bare Mo(110) versus amorphous Si3N4 with 4.3 NH2 and 4.3 NH per nm², initial uptake of MoCl5 after the inhibitor butanal (100 Pa; a layer with a one-molecule gap in each cell wherever it stays), under 10 Pa of precursor / transition-state theory on r²SCAN+rVV10 (no better than guessing on published processes) (remark: this method missed its lab check on sticking probabilities; first steps on ideal surfaces, not a film's selectivity; one patch of a glass that a learned potential made; the limits are for a further step that takes 1 s or no time; the slab has a lower form; this approach missed its lab check on selectivity; uptake on Mo(110) is rough; uptake on Si3N4 may be too high) / lower bound on log10(r_uptake on Mo(110) / r_uptake on Si3N4) at 550 °C -0.9 / upper limit of the common logarithm of the uptake rate on Mo(110) divided by that on Si3N4, 550 °C 0.5